Computed values

* wurtzite AlN in P63mc, P on N's site, charge +1, spin 1/2, about C3v symmetry, nucleus: Al with 3 N at 1.85 Å and 1 P at 2.42 Å, 2.42 Å from the atom with the most spin: DD-PBE0 on HSE06 geometries e²qQ/h of ²⁷Al 20.0 MHz, N↑ − N↓ in the atom's Voronoi cell 0.075 electrons
* α-alumina in R-3c, H(i)-F(O) pair, charge -1, spin 1/2, about C1 symmetry, nucleus: Al with 5 O at 1.85 to 2.13 Å, with the most spin: HSE06 hybrid DFT (remark: this charge is never the stable one) e²qQ/h of ²⁷Al -11.1 MHz, quadrupolar asymmetry parameter ηQ 0.37, N↑ − N↓ in the atom's Voronoi cell 0.285 electrons, s-orbital spin population in the atom's PAW sphere 0.100 electrons, site-projected net spin of p character (PAW sphere) 0.072 electrons, integrated d spin density inside the atomic PAW sphere 0.017 electrons